| crystal | case | functional | remark | result |
|---|---|---|---|---|
| clean hexagonal La2O3(0001) | Si atom (bonded to 3 C and Cl) of intact adsorbed SiMe3Cl, surface concentration Γ = 0.83 nm⁻² | HSE06 ΔSCF on r²SCAN+rVV10 geometries | not checked against measurements; at best metastable, as a reacted form is lower; a little less sure, as it converged slowly | Si 2p3/2 photoelectron line shift in binding energy, with Si coordinated to 3 C and one Cl in TMCS vapor set to zero -0.45 eV |
| clean (10-10) surface of GaN | Si atom (in C6H16NSi; bonded to 2 H and N, and to N of the surface) of reacted SiH3(NiPr2) (split into C6H16NSi (on Ga and N) and H (on Ga)), surface concentration Γ = 1.01 nm⁻² | PBEsol ΔSCF on r²SCAN+rVV10 geometries | not checked against measurements; other products may be lower | Si 2p3/2 core-level shift with respect to gaseous SiH3(NiPr2) (its Si bound to 3 H and N) -0.14 eV |
| pristine Mo(110) | Si atom (bonded to 3 O and C) of intact adsorbed SiPh(OMe)3, surface concentration Γ = 0.65 nm⁻² | PBEsol ΔSCF on r²SCAN+rVV10 geometries | not checked against measurements | core-level Si 2p3/2 binding-energy shift (relative to Si bonded to 3 O and C in gaseous SiPh(OMe)3, after adding the adsorbate-free surface's work function) 0.05 eV |
| Si(100)-(2×1):F with F–Si–Si–F dimers | Si atom (in SiH2; bonded to 2 H, and to F and Si of the surface) of reacted Si2H6 (split into H4Si (with no bond to the surface) and FH2Si (with F from the slab, on Si)), surface concentration Γ = 0.85 nm⁻² | PBEsol ΔSCF on r²SCAN+rVV10 geometries | not checked against measurements; other products may be lower | ΔBE(Si 2p3/2) vs. Si bonded to 3 H and Si in Si2H6(g) 0.42 eV |
| clean m-HfO2(-111) | Si atom (bonded to 3 H and Si, and to O of the surface) of intact adsorbed Si2H6, surface concentration Γ = 0.76 nm⁻² | r²SCAN ΔSCF on r²SCAN+rVV10 geometries | not checked against measurements; at best metastable, as a reacted form is lower | ΔBE(Si 2p3/2) vs. Si bonded to 3 H and Si in Si2H6(g) -0.77 eV; ΔBE_initial-state(Si 2p3/2) vs. Si bonded to 3 H and Si in Si2H6(g) 0.82 eV; core-hole screening contribution to the Si 2p3/2 binding energy shift with respect to Si bound to 3 H and another Si in gaseous Si2H6 -1.59 eV |
| pristine Cu(100) | Si atom (in ClH2Si; bonded to 2 H and Cl, and to 4 Cu of the surface) of the adsorbed product of the step SiH2Cl2 → SiH2Cl* + Cl*, surface concentration Γ = 0.99 nm⁻² | RPBE ΔSCF on r²SCAN+rVV10 geometries | not checked against measurements; the product may have lower forms | vacuum-referenced Si 2p3/2 binding-energy shift (work function of the adsorbate-free surface added) vs. gas-phase SiH2Cl2 (Si bonded to 2 H and 2 Cl) -3.80 eV |